crystal; case; functional; remark; result
amorphous InGaZnO4 of low density (5.53 g/cm³); "O atom (bonded to 2 In and 1 Ga; 2.54 Å from the defect) at an O vacancy holding one H (charge +1; as H on metal; the missing O was bonded to 1 In, 1 Ga and 1 Zn; nearest metals Ga at 1.7 Å, Zn at 2.0 Å, In at 2.3 Å, Ga at 2.8 Å and Ga at 3.3 Å)"; LAK on r2SCAN geometries; "such values missed their lab check; a learned potential made the glass; includes a lasting rearrangement of the glass"; C_Q(¹⁷O) 5.38 MHz
a-Ga₂O₃; "O atom (bonded to 3 Ga; 4.00 Å from the defect) at an O vacancy holding two H (charge +2; as one H on metal and a hydroxyl; the missing O was bonded to 4 Ga; nearest metals Ga at 1.8 Å, Ga at 2.1 Å, Ga at 2.2 Å, Ga at 2.4 Å and Ga at 3.3 Å)"; LAK on r2SCAN geometries; "such values missed their lab check; a learned potential made the glass"; C_Q(¹⁷O) 5.51 MHz
amorphous In-Ga-Zn oxide (In:Ga:Zn = 1:1:2); "O atom (bonded to 2 In and 1 Ga; 2.47 Å from the defect) at an O vacancy (charge 0; the missing O was bonded to 1 In and 2 Ga; nearest metals Ga at 1.5 Å, Ga at 1.6 Å, In at 2.3 Å, Zn at 3.1 Å and Ga at 3.4 Å)"; DFT-r2SCAN; "such values missed their lab check; a learned potential made the glass; the sign means little, as η is near 1"; "C_Q(¹⁷O) 5.20 MHz; quadrupole asymmetry parameter η 0.94"
amorphous In-Ga-Zn oxide (In:Ga:Zn = 10:1:1); "O atom (bonded to 2 In and 2 Ga; 3.54 Å from the defect) at interstitial H (charge -1; as a hydroxyl; nearest metals In at 2.6 Å, In at 2.7 Å, In at 2.7 Å, In at 2.8 Å and In at 2.9 Å)"; LAK on r2SCAN geometries; "such values missed their lab check; a learned potential made the glass; it may ionize in a larger cell; metals trap two of the electrons, and in HSE06 such forms are almost never as stable as charge +1"; C_Q(¹⁷O) 1.64 MHz
a-In–Ga–Zn–O with cation ratio In:Ga:Zn = 4:2:3; "O atom (bonded to 2 In and 2 Zn; 3.50 Å from the defect) at interstitial H (charge -1; as H on metal; nearest metals Zn at 1.7 Å, Zn at 1.8 Å, In at 2.4 Å, In at 3.2 Å and Ga at 3.2 Å)"; HSE06 on r2SCAN geometries; "such values missed their lab check; a learned potential made the glass; usually not the lowest form at this charge; includes a lasting rearrangement of the glass"; C_Q(¹⁷O) 1.48 MHz
a-In–Ga–Zn–O with cation ratio In:Ga:Zn = 2:1:1; "O atom (bonded to 2 In and 1 Ga; 3.50 Å from the defect) at an O vacancy (charge 0; the missing O was bonded to 3 In and 1 Zn; nearest metals Zn at 1.7 Å, In at 1.8 Å, In at 2.2 Å, In at 2.6 Å and Zn at 3.5 Å)"; LAK on r2SCAN geometries; "such values missed their lab check; a learned potential made the glass"; C_Q(¹⁷O) 4.31 MHz
a-In–Ga–Zn–O with cation ratio In:Ga:Zn = 1:3:6; "O atom (bonded to 3 Zn; 3.06 Å from the defect) at interstitial H (charge -1; as H on metal; nearest metals Zn at 1.7 Å, In at 1.9 Å, Zn at 2.8 Å, Zn at 2.9 Å and Zn at 3.2 Å)"; LAK on r2SCAN geometries; "such values missed their lab check; a learned potential made the glass; usually not the lowest form at this charge"; C_Q(¹⁷O) 4.28 MHz
amorphous In2O3; "O atom (bonded to 3 In; 3.96 Å from the defect) at an O vacancy holding one H (charge +1; as H on metal; the missing O was bonded to 3 In; nearest metals In at 1.6 Å, In at 2.2 Å, In at 2.4 Å, In at 3.1 Å and In at 3.8 Å)"; HSE06 on r2SCAN geometries; "such values missed their lab check; a learned potential made the glass; includes a lasting rearrangement of the glass"; C_Q(¹⁷O) 3.74 MHz
a-In–Ga–Zn–O with cation ratio In:Ga:Zn = 3:2:1; "O atom (bonded to 2 In and 1 Ga; 3.23 Å from the defect) at an O vacancy (charge +2; the missing O was bonded to 2 In and 1 Ga; nearest metals In at 2.0 Å, In at 2.4 Å, Ga at 2.6 Å, Ga at 3.0 Å and Ga at 3.4 Å)"; LAK on r2SCAN geometries; "such values missed their lab check; a learned potential made the glass"; C_Q(¹⁷O) 4.23 MHz
amorphous In-Ga-Zn oxide (In:Ga:Zn = 1:1:4); O atom (bonded to 1 In and 3 Zn at 1.89 to 2.48 Å), defect-free, quenched sample 4; DFT-r2SCAN; "such values missed their lab check; a learned potential made the glass"; "C_Q(¹⁷O) 3.77 MHz; quadrupole asymmetry parameter η 0.56"
a-In–Ga–Zn–O with cation ratio In:Ga:Zn = 2:2:1; O atom (bonded to 3 In and 1 Ga at 1.86 to 2.41 Å), defect-free, melt-quenched sample 8; DFT-r2SCAN; "such values missed their lab check; a learned potential made the glass"; "C_Q(¹⁷O) -2.96 MHz; quadrupole asymmetry parameter η 0.70"
amorphous In-Ga-O with In:Ga = 1:1; O atom (bonded to 3 In at 2.04 to 2.18 Å), defect-free, melt-quenched sample 2; LAK on r2SCAN geometries; "such values missed their lab check; a learned potential made the glass; the sign means little, as η is near 1"; C_Q(¹⁷O) -4.73 MHz
a-In–Ga–Zn–O with cation ratio In:Ga:Zn = 5:1:3; "O atom (bonded to 2 In and 2 Zn; 3.29 Å from the defect) at an O vacancy (charge +2; the missing O was bonded to 3 In and 1 Ga; nearest metals In at 2.3 Å, In at 2.3 Å, Ga at 2.5 Å, In at 2.6 Å and In at 3.4 Å)"; DFT-r2SCAN; "such values missed their lab check; a learned potential made the glass"; "C_Q(¹⁷O) -3.12 MHz; quadrupole asymmetry parameter η 0.41"
amorphous In-Zn-O with In:Zn = 5:1; O atom (bonded to 1 In and 2 Zn at 1.86 to 2.04 Å), defect-free, melt-quenched sample 2; DFT-r2SCAN; "such values missed their lab check; a learned potential made the glass"; "C_Q(¹⁷O) 4.97 MHz; quadrupole asymmetry parameter η 0.87"
amorphous In-Ga-Zn oxide (In:Ga:Zn = 1:3:2); O atom (bonded to 1 In, 1 Ga and 2 Zn at 1.84 to 2.62 Å), defect-free, quenched sample 5; r2SCAN with semicore states; "such values missed their lab check; a learned potential made the glass"; C_Q(¹⁷O) -2.81 MHz
a-In–Ga–Zn–O with cation ratio In:Ga:Zn = 3:1:1; "O atom (of a hydroxyl; neighbours Zn at 1.97 Å (which has 4 O), In at 2.20 Å (6 O); H at 0.988 Å; 0.99 Å from the defect) at interstitial H (charge +1; as a hydroxyl; nearest metals Zn at 2.4 Å, In at 2.6 Å, Ga at 2.7 Å, In at 3.1 Å and In at 3.1 Å)"; DFT-r2SCAN; "such values missed their lab check; a learned potential made the glass"; "C_Q(¹⁷O) -4.83 MHz; quadrupole asymmetry parameter η 0.61"
a-In–Ga–Zn–O with cation ratio In:Ga:Zn = 1:2:1; "O atom (bonded to 2 In and 1 Ga; 2.81 Å from the defect) at an O vacancy holding one H (charge +1; as H on metal; the missing O was bonded to 2 In and 1 Ga; nearest metals In at 2.0 Å, In at 2.1 Å, Ga at 3.0 Å, In at 3.3 Å and Zn at 3.3 Å)"; DFT-r2SCAN; "such values missed their lab check; a learned potential made the glass"; "C_Q(¹⁷O) 3.18 MHz; quadrupole asymmetry parameter η 0.58"
a-In–Ga–Zn–O with cation ratio In:Ga:Zn = 4:1:1; O atom (bonded to 2 In, 1 Ga and 1 Zn at 1.88 to 2.35 Å), defect-free, melt-quenched sample 3; r2SCAN with semicore states; "such values missed their lab check; a learned potential made the glass"; C_Q(¹⁷O) 4.69 MHz